Cu<sub>3</sub>Ga (space group No. 194)
functional: PW91
enthalpy of formation: -0.1 eV atom⁻¹